Computed values

With r2SCAN+rVV10, we obtain for monolayer 1T-HfSe2 (free-standing) containing CH_Se (remark: depends on the cell's size; not checked against measurements) a formation energy when neutral (from graphite, H2 gas and solid Se) of 2.87 eV.
With hybrid DFT (HSE06), we obtain for Cl at the Se position paired with a vacancy of Se across the layer in a free-standing 2H-MoSe2 monolayer (remark: not checked against measurements) an E_form (neutral, Cl2(g) and Se(s) reservoirs) of 3.15 eV.
Calculations on OH on S's site in free-standing monolayer MoSSe (Janus 2H) with hybrid DFT (HSE06) (remark: not checked against measurements) yield a formation energy when neutral (from O2 gas, H2 gas and α-S) of -0.15 eV.
With r2SCAN+rVV10, we obtain for Cd_W point defect in suspended monolayer 2H-WS2 (remark: a lower bound, as the guest's own compounds aren't counted; not checked against measurements) an E_f(q = 0), W-rich, μ_Cd = μ(hcp Cd) of 5.69 eV and an E_f(q = 0), S-rich, μ_Cd = μ(hcp Cd) of 3.14 eV.